Simulation summary

PET-OMat-S (machine-learned potential) run on Al3Ga2Zn2 (P-1), neutral V_Al defect (next to 6 Al, 3 Ga and 3 Zn), 28-atom supercell, referenced to the pure elements (remark: doubtful: it relaxed to a cell whose proportions differ from the given one's by over 8%) finished: ΔEf = 0.25 eV
SevenNet-l3i5 (machine-learned potential) run on Ga2IrBa (P63/mmc) finished: enthalpy of formation = -0.58 eV atom⁻¹
r2SCAN run on (11-20)-oriented Co4RhIr3 surface (R3m), t_film = 5.3 Å finished: specific surface energy = 2.64 J/m²
MACE-MPA-0 (machine-learned potential) run on SnCoGe (F-43m) finished: Hill shear modulus = 34.52 GPa, Young's modulus (Voigt–Reuss–Hill average) = 92.60 GPa, stiffness matrix element C11 = 152.1 GPa, stiffness matrix element C12 = 69.88 GPa, stiffness matrix element C44 = 30.72 GPa, VRH Poisson's ratio = 0.341
r2SCAN run on (001)-oriented Sc3As2Se surface (Immm), t_film = 11.5 Å finished: work function Φ = 3.88 eV
PBEsol run on scandium monoselenide (ScSe) (P63/mmc), neutral O_i defect, calculated in a cell of 36 atoms finished: maximum host-atom displacement Δr_max = 0.503 Å
PBEsol run on Al3Rh2Fe (P4/mmm) finished: stiffness matrix element C33 = 358.7 GPa, stiffness matrix element C44 = 128.9 GPa, VRH Poisson's ratio = 0.253, polycrystalline longitudinal sound velocity = 7.003 km s⁻¹, transverse sound velocity vt of the polycrystalline aggregate = 4.029 km s⁻¹, θD from elastic constants = 573.4 K
WC run on Pt5Zn3 (Cmmm) finished: electronic density of states near the Fermi level (within about 0.4 eV) = 0.515 states/eV per atom
PBEsol+D3(BJ) run on SnMg3SrN4 (Cm), neutral V_Mg defect (site 3 of 3), 27-atom supercell, referenced to the pure elements (remark: doubtful: it includes the strain energy of another functional's geometry) finished: ΔEf = 6.29 eV
HSE06 run on Sc4IrCu2In (R-3m) (remark: doubtful: it includes the strain energy of another functional's geometry) finished: enthalpy of formation = -0.61 eV atom⁻¹
HSE06 run on CaSeO3 (P21/c), P substituting for O (site 2 of 3), 1 in 24 finished: theoretical maximum gap around the Fermi energy = 2.219 eV, theoretical gap between the highest occupied and lowest unoccupied levels = 2.177 eV, cell spin magnetic moment = 1 μB, maximum spin magnetic moment on a single atom = 0.405 μB
SevenNet-0+D3(BJ) (machine-learned potential) run on Au3Li2KP2 (R-3m) (remark: doubtful: the cell is unstable against strain in DFT) finished: bulk modulus B = 43 GPa
WC run on Ni2PdPtFe6 (P4mm) finished: enthalpy of formation = -0.01 eV atom⁻¹
r2SCAN+D3(BJ) run on ZrSSe (Pmn21), neutral V_S defect (site 2 of 2), 24-atom supercell, referenced to the pure elements finished: ΔEf = 4.19 eV
optB88-vdW run on Pd6NbCa (P4/mmm), neutral V_Pd defect (next to 4 Nb and 8 Pd), calculated in a cell of 32 atoms (remark: doubtful) finished: electronic density of states near the Fermi level (within about 0.4 eV) = 0.378 states/eV per atom
r2SCAN run on tetragonal AlPt3 (P4/mbm), Na_Pt defect (site 3 of 3), substitution level 1/24 (remark: doubtful: a label or description may not fit the structure that was computed) finished: average nearest-neighbor distance at the 12-coordinate dopant site = 2.823 Å